Simulation summary

Within rev-vdW-DF2, Co/Si-terminated CoSi$_2$(110) with one Si atom in the outermost plane replaced by I (I relaxes off the site) is found to have a vertical offset of I above the highest atoms of the clean substrate of 1.11 Å, an I displacement from the ideal lattice site of 1.18 Å, a nearest I–Co separation of 2.63 Å, a nearest I–Si separation of 2.91 Å, a Bader effective charge of I of -0.19 e and a maximum host-atom displacement of 0.25 Å.

Within rev-vdW-DF2, I substituting for one Rh atom at a depth of 3.7 Å in Rh(100) is found to have a vertical offset of I above the highest atoms of the clean substrate of -3.67 Å, an I displacement from the ideal lattice site of 0.07 Å, a nearest I–Rh separation of 2.75 Å, a Bader effective charge of I of 0.32 e and a maximum host-atom displacement of 0.13 Å.

I substituting for one Ru atom at a depth of 1.3 Å in Al-terminated RuAl(100) was studied in rev-vdW-DF2 (remark: metastable, as the impurity lies over 1 eV lower away from the site), where its vertical offset of I above the highest atoms of the clean substrate equals -1.39 Å, its I displacement from the ideal lattice site equals 0.13 Å, its nearest I–Ru separation equals 2.77 Å, its nearest I–Al separation equals 2.78 Å, its Bader effective charge of I equals -0.68 e and its maximum host-atom displacement equals 0.40 Å.

Within rev-vdW-DF2, one iodine atom replacing a host atom in the outermost atomic plane of the stepped (211) face of iridium (I relaxes off the site) (remark: metastable, as the impurity lies lower away from the site) is found to have a vertical offset of I above the highest atoms of the clean substrate of 1.03 Å, an I displacement from the ideal lattice site of 1.69 Å, a nearest I–Ir separation of 2.67 Å, a Bader effective charge of I of 0.04 e and a maximum host-atom displacement of 0.07 Å.